DFT results

Compound; Symmetry; Functional; Remark; Mean atomic volume [Å³ per atom]
MnCo₁₀Ni; Pmm2; DFT-PBEsol; doubtful; 10.3